Hg$_{3}$Mg$_{3}$Se$_{2}$Te$_{4}$ in P3m1 by MACE-MPA-0 (machine-learned potential) -> modulus of rigidity (Hill average) 12.92 GPa, Young's modulus (Voigt–Reuss–Hill average) 34.48 GPa, c$_{11}$ 54.28 GPa, c$_{12}$ 28.89 GPa, c$_{13}$ 22.80 GPa, c$_{33}$ 54.33 GPa
AgLiO$_{4}$Sr$_{2}$ in P4/mmm by DFT (PBEsol) -> modulus of rigidity (Hill average) 50.55 GPa, Young's modulus (Voigt–Reuss–Hill average) 128.8 GPa, c$_{11}$ 238.4 GPa, c$_{12}$ 50.69 GPa, c$_{13}$ 32.36 GPa